Crystal & Symmetry & Case & Theory & Remark & Binding energy to the dislocation (positive if they attract, Fermi level 0.42 eV above the valence band) [eV] & Binding energy to the dislocation (positive if they attract, Fermi level 1.27 eV above the valence band) [eV] \\
\hline
GaAs & F-43m & Au on Ga's site at the Ga core of the 30° Shockley partial, Burgers vector 1/6⟨112⟩, line along ⟨110⟩, glide plane (111), core structure: glide set, with its core atoms paired along the line, one defect per 16.0 Å of line & HSE06 on r2SCAN geometries & the same calculation in r2SCAN missed its lab check in Si & 1.50 & 0.11 \\